AgAl3 [C2/m], (001) surface, 9.9 Å film
functional: DFT-PBE
remark: doubtful
density of states within about 0.2 eV of the Fermi level: 0.367 states/eV per atom

Nb2CN [Pmmn, no. 59], (0 0 1) face, 18.8 Å thick
functional: DFT-r2SCAN
density of states within about 0.2 eV of the Fermi level: 0.388 states/eV per atom

Co [Fd-3m], (001) surface, 4.3 Å film
functional: DFT-PBE
density of states within about 0.2 eV of the Fermi level: 1.326 states/eV per atom
spin polarisation near the Fermi level: -76.51 %
largest spin moment on one atom: 1.847 μB

W2Mo5 [C2/m, no. 12], (1 0 0) face, 4.7 Å thick
functional: DFT (LDA)
density of states within about 0.2 eV of the Fermi level: 1.123 states/eV per atom